First-principles data

Calculations on the initial uptake of tetrakis(tert-butoxo)hafnium after the inhibitor bis(dimethylamino)dimethylsilane (100 Pa; a layer with a one-molecule gap in each cell wherever it stays) on bare Cu(111) as against amorphous SiO$_{2}$ with 4.1 × 10¹⁴ OH/cm² (precursor gas at 10 Pa) with transition-state theory on optB88-vdW//r2SCAN+rVV10 (no better than guessing on published processes) (remark: r2SCAN+rVV10 missed its lab check on sticking probabilities; first steps on ideal surfaces, not a film's selectivity; one patch of a glass that a learned potential made; the limits are for a further step that takes 1 s or no time; the slab has a lower form; this approach missed its lab check on selectivity; uptake on SiO2 may be too high) yield a lower estimate of log10 of the relative uptake rate, Cu(111) vs. SiO$_{2}$, at T = 250 °C of -3.2, a lower estimate of log10 of the relative uptake rate, Cu(111) vs. SiO$_{2}$, at T = 350 °C of -4.4, an upper limit of log10(R_Cu(111)/R_SiO$_{2}$) for uptake at 250 °C of -0.2 and an upper limit of log10(R_Cu(111)/R_SiO$_{2}$) for uptake at 350 °C of 0.0.